amorphous InGaZnO4, H atom (of a hydroxyl; nearest O at 1.015 and 1.55 Å; its O has Ga at 1.88 Å (which has 4 O), Ga at 2.06 Å (6 O), In at 2.57 Å (6 O)) at interstitial H (charge -1; as a hydroxyl; nearest metals Ga at 2.4 Å, Ga at 2.5 Å, Ga at 2.7 Å, In at 2.8 Å and Ga at 2.9 Å) by r²SCAN (remark: such values missed their lab check, which had only other elements; a learned potential made the glass; it may ionize in a larger cell; metals trap two of the electrons, and in HSE06 such forms are almost never as stable as charge +1) → quadrupole coupling C_Q of ²H 0.158 MHz, field-gradient asymmetry η 0.10
amorphous InGaZnO_x (In/Ga/Zn molar ratio 2/1/1), H atom (of a hydroxyl; nearest O at 0.968 and 2.67 Å; its O has In at 2.13 Å (which has 4 O), In at 2.39 Å (6 O), In at 2.57 Å (6 O)) at interstitial H (charge +1; as a hydroxyl; nearest metals In at 2.6 Å, In at 2.8 Å, In at 2.8 Å, In at 3.0 Å and Ga at 3.1 Å) by r²SCAN (remark: such values missed their lab check, which had only other elements; a learned potential made the glass) → quadrupole coupling C_Q of ²H 0.298 MHz, field-gradient asymmetry η 0.06